Computed values

A freestanding sheet of MoSTe (R3m) (1 ML) was studied in r2SCAN+D3(BJ), where its cleavage energy Ecl equals 0.55 J/m^2.
Within GGA-PBEsol, a (010) film of FeSb2 (about 13 Å thick, with P for the outermost Sb) is found to have a magnetization M of 0.19 μ_B/atom.
Within GGA-PBEsol, a (111) slab of antifluorite Li₂O (13.2 Å thick film) is found to have a surface energy γ of 0.61 J/m^2.
The (11-20) surface of InGaAlAs3 (P3m1) (4.1 Å film) was studied in r2SCAN+rVV10 (remark: doubtful: it includes the strain energy of another functional's geometry), where its surface energy γ equals 0.65 J/m^2.
The neutral Va_Ga defect in CuPt-ordered InGaAs₂ (28 atoms per supercell, pure elements as reference) was studied in GGA-PBEsol, where its formation energy E_f equals 3.19 eV.
Within GGA-PBE, a (010) slab of H-LaBO₃ (P2₁/m) (10.3 Å thick film) is found to have a mean nearest-neighbour distance of 1.576 Å, a slab thickness between the outermost nuclei of 9.685 Å and a min. internuclear distance of 1.360 Å.
Within rigid-ion Morse (force field), a (100) slab of SnGeO₄ (Cmmm) (9.7 Å thick film) is found to have a surface energy γ of 2.15 J/m^2.
In₉Ga₃Se₆TeS₅ (P31m) was studied in PBE+D3(BJ), where its CBM effective mass equals 0.11 m_e.